{"compound": "the gas-phase reaction Si(vinyl)(NMe2)3 → Si(NMe2)3 + vinyl", "method": "PBE0-D3(BJ)", "remark": "not checked against measurements", "ΔH_diss(298 K) of the bond [kJ mol⁻¹]": 405.5, "ΔS of reaction at T = 298 K and p = 1 bar [J/(mol K)]": 195}
{"compound": "aqueous conversion of [Cu(C2H8N2)(H2O)]⁺ (distorted trigonal planar, singlet, ligand bound by 2 amine N) to [Cu(C2H8N2)(H2O)2]⁺ (T-shaped, singlet, ligand bound by 1 amine N)", "system": "balanced by liquid water; ligand, in any protonation state: ethylenediamine", "method": "ωB97M-V/SMD//B3LYP-D4 with no outer waters", "remark": "not checked against measurements", "ΔG° at 25 °C [kJ mol⁻¹]": 28.4}
{"compound": "RuAl", "space_group": "Pm-3m", "system": "free-standing 0.75 nm thick (100) film, 5 atomic layers, both faces Al-terminated, with 5.6 Cl atoms/nm² adsorbed in an ordered layer on the top face", "method": "RPBE on rescaled r2SCAN geometries", "remark": "not checked against measurements", "E_ads per Cl atom (vs. ½ Cl2, negative = exothermic, ZPE excluded) [eV]": -2.33}
{"compound": "gaseous In(OMe)⁺", "system": "doublet, cation of: methoxoindium", "method": "ωB97X-D3(BJ)", "net Hirshfeld charge on the In atom [e]": 0.80, "Hirshfeld fragment charge of CH3O [e]": 0.20, "unpaired spin population on indium from Hirshfeld analysis": 0.01, "Hirshfeld ρ_spin(OCH₃)": 0.99}
{"compound": "Co (cobalt metal)", "space_group": "P6_3/mmc, No. 194", "system": "Sn_Co at a basal <a>-type edge dislocation, Burgers vector 1/3⟨11-20⟩, line along ⟨1-100⟩, glide plane (0001), one defect per 8.7 Å of line", "method": "r2SCAN on RPBE geometries", "remark": "this method missed its lab check in other metals; this method wrongly puts fcc cobalt below hcp", "Eb to the dislocation, positive if attractive [eV]": 0.38}
{"compound": "2×1 reconstruction of the clean Si(001) surface", "system": "reaction Si2H6(g) → Si2H5* + H* (dissociative adsorption) at the two atoms of one dimer (bare Si and bare Si), 2.36 nm² cell", "method": "r2SCAN+rVV10", "R(Si-Si) in the transition-state geometry, new bond [angstrom]": 2.93, "d(H–Si) at the TS (bond formed) [angstrom]": 1.62, "TS bond length of the Si–H bond that is cleaved [angstrom]": 1.69, "lower bound on ν‡ (imaginary mode, absolute value) [1/cm]": 136}
{"compound": "a free-standing (110) film of 8 cation layers cut from polar orthorhombic (Pca21) ZrO2", "system": "polar axis c, with 3 × (O replaced by NH) on each face per 37 Å² cell", "method": "r2SCAN+rVV10", "remark": "not checked against measurements; sensitive to the arrangement of H", "mean cation–anion bond length in cation layer 1 (numbered from the higher-vacuum-level side) [angstrom]": 2.108, "mean cation–anion bond length in cation layer 2 (numbered from the higher-vacuum-level side) [angstrom]": 2.135, "mean cation–anion bond length in cation layer 3 (numbered from the higher-vacuum-level side) [angstrom]": 2.159, "mean cation–anion bond length in cation layer 4 (numbered from the higher-vacuum-level side) [angstrom]": 2.139, "mean cation–anion bond length in cation layer 5 (numbered from the higher-vacuum-level side) [angstrom]": 2.138, "mean cation–anion bond length in cation layer 6 (numbered from the higher-vacuum-level side) [angstrom]": 2.161}
{"compound": "gaseous SiMe(OMe)", "system": "name: methoxo(methyl)silicon", "method": "PBE0-D3(BJ)//ωB97X-D3(BJ)", "remark": "not checked against measurements; more diffuse functions might bind the anion more; the ion is at best metastable", "adiabatic EA [eV]": 0.22, "vertical detachment energy of the anion [eV]": 0.37}
{"compound": "alpha-gallium sesquioxide", "space_group": "R-3c, No. 167", "system": "Ga-site As, charge +2", "method": "GGA-PBEsol", "nearest-neighbor As–O distance (3 O atoms) [angstrom]": 1.83, "longitudinal force constant ΦL(As–O) for the 3 O atoms nearest to As [eV/Å²]": 9.2, "4th to 6th shortest As–O interatomic distance [angstrom]": 1.93, "As–O stretching force constant for the 4th to 6th nearest O atoms [eV/Å²]": 3.7}
{"compound": "Q³ α-cristobalite SiO2(101) surface (4.9 SiOH nm⁻²)", "system": "band of the Si-O stretch of OH bonded to Si (mixed with the bend of OH bonded to Si; motion of the slab's own bonds; 3 modes per cell) at the reacting site before the step Hf-O-H* + HfCl4 → Hf-O-HfCl3* + HCl (earlier: HfCl4 binds at O-H and loses Cl as HCl, then H2O replaces the grafted group's Cl with OH, releasing HCl (three times)), 1.6 nm² cell", "method": "r2SCAN+rVV10", "average length of the stretching bonds [angstrom]": 1.619, "k∥ (Cartesian, interatomic, along the bond) [eV/Å²]": 27.6, "assigned motion's contribution to the vibrational band [%]": 59}
{"compound": "wurtzite ZnO with Li on 16.7% of the cation sites and Sc on 16.7% of the cation sites", "system": "stress-free, one quasi-random Zn32Li8Sc8O48 cell, single domain", "method": "r2SCAN+rVV10", "remark": "not checked against measurements", "stress-form piezoelectric constant (e33) [C/m²]": 2.29, "stress-form piezoelectric constant (e31) [C/m²]": -0.60, "stress-form piezoelectric constant (e15) [C/m²]": -0.42, "e31,f [C/m²]": -2.33}
{"compound": "reaction HCl* → Cl* + H* on Co/Si-terminated CoSi(100) precovered with 8.5 Cl per nm²", "system": "1.17 nm² cell", "method": "optB88-vdW//rev-vdW-DF2", "remark": "the same calculation in rev-vdW-DF2 missed its lab check on clean surfaces' barriers; the surface itself rearranges; the layer rearranges into a higher form than its reference, and a lower one may exist", "activation barrier for the back reaction starting from separately adsorbed products [eV]": 0.42}